Calculated properties

crystal  case  functional  mean In–O_phosphoryl distance [angstrom]  ⟨r(In–OH2)⟩ [angstrom]  number of H-bonds donated by the solute to the outer waters  count of accepted hydrogen bonds from outer-sphere water
aqueous [In(H2PO4)(H2O)5]²⁺  octahedral, singlet, ligand bound by 1 phosphoryl O, protonated at phosphoryl O ×2; ligand, in any protonation state: phosphate  B3LYP-D4/C-PCM with 12 explicit outer waters  2.122  2.214  10  4